We ran r2SCAN+U on CeNi(BO3)2 in R-3, no. 148 and found that its shear modulus μ is 53 GPa and its elastic modulus is 143 GPa. When Ba2Ag2Te3 in C2/m is calculated with r2SCAN+rVV10, the shear modulus μ is 17 GPa and the elastic modulus is 45 GPa.